{"formula": "ScTaNi2Sn2", "sg": "No. 31", "xc": "r2SCAN", "⟨q_Bader⟩(Sc) [e]": 1.54, "⟨q_Bader⟩(Ta) [e]": 1.23, "⟨q_Bader⟩(Ni) [e]": -1.10, "⟨q_Bader⟩(Sn) [e]": -0.28}
{"formula": "CaMg5Pd6", "sg": "P2/m", "xc": "r2SCAN", "⟨q_Bader⟩(Ca) [e]": 1.29, "⟨q_Bader⟩(Mg) [e]": 1.57, "⟨q_Bader⟩(Pd) [e]": -1.52}
{"formula": "Sc3Ru2Si4", "sg": "No. 12", "xc": "r2SCAN", "⟨q_Bader⟩(Sc) [e]": 1.58, "⟨q_Bader⟩(Ru) [e]": -1.45, "⟨q_Bader⟩(Si) [e]": -0.46}
{"formula": "Ba2MgAg3Zn4", "sg": "No. 115", "xc": "r2SCAN", "⟨q_Bader⟩(Ba) [e]": 1.23, "⟨q_Bader⟩(Mg) [e]": 1.28, "⟨q_Bader⟩(Ag) [e]": -0.74, "⟨q_Bader⟩(Zn) [e]": -0.38}
{"formula": "Nb4Zn2C", "sg": "No. 227", "xc": "r2SCAN", "⟨q_Bader⟩(Nb) [e]": 0.86, "⟨q_Bader⟩(Zn) [e]": -0.76, "⟨q_Bader⟩(C) [e]": -1.92}
{"formula": "Fr2Au2P2Se6", "sg": "No. 12", "xc": "r²SCAN+rVV10", "⟨q_Bader⟩(Fr) [e]": 0.82, "⟨q_Bader⟩(Au) [e]": -0.04, "⟨q_Bader⟩(P) [e]": 0.42, "⟨q_Bader⟩(Se) [e]": -0.40}
{"formula": "Fe3Ga2", "sg": "R-3m", "xc": "r2SCAN", "⟨q_Bader⟩(Fe) [e]": -0.02, "⟨q_Bader⟩(Ga) [e]": 0.04}
{"formula": "Tl4HgU3O12", "sg": "No. 229", "xc": "r2SCAN", "⟨q_Bader⟩(Tl) [e]": 0.79, "⟨q_Bader⟩(Hg) [e]": 1.17, "⟨q_Bader⟩(U) [e]": 2.98, "⟨q_Bader⟩(O) [e]": -1.11}
{"formula": "C24H32N10NiO10", "sg": "P-1", "xc": "r²SCAN+rVV10", "⟨q_Bader⟩(Ni) [e]": 1.30, "⟨q_Bader⟩(C) [e]": 0.56, "⟨q_Bader⟩(O) [e]": -1.27, "⟨q_Bader⟩(N) [e]": -1.32, "⟨q_Bader⟩(H) [e]": 0.35}
{"formula": "C10H22N4O8", "sg": "No. 1", "xc": "r²SCAN+rVV10", "⟨q_Bader⟩(C) [e]": 0.76, "⟨q_Bader⟩(H) [e]": 0.35, "⟨q_Bader⟩(O) [e]": -1.26, "⟨q_Bader⟩(N) [e]": -1.29}
{"formula": "C4H20N18O2", "sg": "No. 2", "xc": "r²SCAN+rVV10", "⟨q_Bader⟩(C) [e]": 1.44, "⟨q_Bader⟩(H) [e]": 0.49, "⟨q_Bader⟩(O) [e]": -1.27, "⟨q_Bader⟩(N) [e]": -0.72}
{"formula": "BaAg2In10", "sg": "No. 69", "xc": "r2SCAN", "⟨q_Bader⟩(Ba) [e]": 1.25, "⟨q_Bader⟩(Ag) [e]": -0.35, "⟨q_Bader⟩(In) [e]": -0.05}
{"formula": "C17H12O4", "sg": "No. 2", "xc": "r²SCAN+rVV10", "⟨q_Bader⟩(C) [e]": 0.20, "⟨q_Bader⟩(H) [e]": 0.12, "⟨q_Bader⟩(O) [e]": -1.22}
{"formula": "KZnScS3", "sg": "No. 63", "xc": "r2SCAN", "⟨q_Bader⟩(K) [e]": 0.85, "⟨q_Bader⟩(Zn) [e]": 0.86, "⟨q_Bader⟩(Sc) [e]": 1.89, "⟨q_Bader⟩(S) [e]": -1.20}
{"formula": "BeH2Br2", "sg": "No. 15", "xc": "r²SCAN+rVV10", "⟨q_Bader⟩(Be) [e]": 1.69, "⟨q_Bader⟩(H) [e]": 0.00, "⟨q_Bader⟩(Br) [e]": -0.84}
{"formula": "Tl3YSe3", "sg": "No. 11", "xc": "r²SCAN+rVV10", "⟨q_Bader⟩(Tl) [e]": 0.48, "⟨q_Bader⟩(Y) [e]": 1.95, "⟨q_Bader⟩(Se) [e]": -1.13}
{"formula": "NpHfSe4", "sg": "Imma", "xc": "r²SCAN+rVV10", "⟨q_Bader⟩(Np) [e]": 1.90, "⟨q_Bader⟩(Hf) [e]": 2.08, "⟨q_Bader⟩(Se) [e]": -1.00}
{"formula": "CaAg4In2", "sg": "R-3m", "xc": "r2SCAN", "⟨q_Bader⟩(Ca) [e]": 1.39, "⟨q_Bader⟩(Ag) [e]": -0.28, "⟨q_Bader⟩(In) [e]": -0.13}
{"formula": "Zr2MnAl3", "sg": "No. 166", "xc": "r2SCAN", "⟨q_Bader⟩(Zr) [e]": 1.06, "⟨q_Bader⟩(Mn) [e]": -0.96, "⟨q_Bader⟩(Al) [e]": -0.38}
{"formula": "normal spinel MgGa2O4", "xc": "r2SCAN", "⟨q_Bader⟩(Mg) [e]": 1.75, "⟨q_Bader⟩(Ga) [e]": 1.99, "⟨q_Bader⟩(O) [e]": -1.43}
{"formula": "RbAgNpSe3", "sg": "No. 63", "xc": "r²SCAN+rVV10", "⟨q_Bader⟩(Rb) [e]": 0.81, "⟨q_Bader⟩(Ag) [e]": 0.16, "⟨q_Bader⟩(Np) [e]": 1.89, "⟨q_Bader⟩(Se) [e]": -0.96}
{"formula": "braunite (Mn7SiO12)", "xc": "r²SCAN+U", "⟨q_Bader⟩(Mn) [e]": 1.81, "⟨q_Bader⟩(Si) [e]": 3.32, "⟨q_Bader⟩(O) [e]": -1.33}
{"formula": "C8H5FO4", "sg": "No. 11", "xc": "r²SCAN+rVV10", "⟨q_Bader⟩(C) [e]": 0.49, "⟨q_Bader⟩(H) [e]": 0.34, "⟨q_Bader⟩(O) [e]": -1.24, "⟨q_Bader⟩(F) [e]": -0.69}
{"formula": "Cs3TlAs2", "sg": "No. 72", "xc": "r²SCAN+rVV10", "⟨q_Bader⟩(Cs) [e]": 0.69, "⟨q_Bader⟩(Tl) [e]": 0.26, "⟨q_Bader⟩(As) [e]": -1.16}
{"formula": "Ra2Pb3O8", "sg": "No. 12", "xc": "r2SCAN", "⟨q_Bader⟩(Ra) [e]": 1.67, "⟨q_Bader⟩(Pb) [e]": 2.07, "⟨q_Bader⟩(O) [e]": -1.19}
{"formula": "Pt2AuB", "sg": "No. 166", "xc": "r2SCAN", "⟨q_Bader⟩(Pt) [e]": -0.17, "⟨q_Bader⟩(Au) [e]": -0.10, "⟨q_Bader⟩(B) [e]": 0.44}
{"formula": "YTi2In4", "sg": "No. 139", "xc": "r2SCAN", "⟨q_Bader⟩(Y) [e]": 1.55, "⟨q_Bader⟩(Ti) [e]": 0.93, "⟨q_Bader⟩(In) [e]": -0.86}
{"formula": "NiAuTe2", "sg": "No. 166", "xc": "r²SCAN+rVV10", "⟨q_Bader⟩(Ni) [e]": 0.20, "⟨q_Bader⟩(Au) [e]": -0.19, "⟨q_Bader⟩(Te) [e]": 0.00}
{"formula": "SrCaMg", "sg": "No. 62", "xc": "r2SCAN", "⟨q_Bader⟩(Sr) [e]": 0.99, "⟨q_Bader⟩(Ca) [e]": 0.79, "⟨q_Bader⟩(Mg) [e]": -1.78}
{"formula": "Y2AgSi3", "sg": "Fmmm", "xc": "r2SCAN", "⟨q_Bader⟩(Y) [e]": 1.66, "⟨q_Bader⟩(Ag) [e]": -1.07, "⟨q_Bader⟩(Si) [e]": -0.75}
{"formula": "C6O2F4", "sg": "No. 14", "xc": "r²SCAN+rVV10", "⟨q_Bader⟩(C) [e]": 0.81, "⟨q_Bader⟩(O) [e]": -1.12, "⟨q_Bader⟩(F) [e]": -0.65}
{"formula": "Fe6AlSi", "sg": "No. 65", "xc": "r2SCAN", "⟨q_Bader⟩(Fe) [e]": -0.18, "⟨q_Bader⟩(Al) [e]": 1.45, "⟨q_Bader⟩(Si) [e]": -0.37}